First-principles data

KBa3Ru2O9 in P63/mmc was studied in MACE-MPA-0 (machine-learned potential), where its lowest optical-branch frequency at the BZ center (negative for an imaginary mode) equals -40.13 1/cm.

tetragonal BaCaO4Ti in I4mm, #107 (with the lattice vectors of BaSrTiO4) was studied in GGA-PBEsol, where its lowest optical-branch frequency at the BZ center (negative for an imaginary mode) equals -114.6 1/cm, its orientationally averaged electronic relative permittivity ε_r,∞ equals 5.144, its polarization-averaged long-wavelength refractive index equals 2.268 and its signed birefringence (n_ε − n_ω) equals -0.053.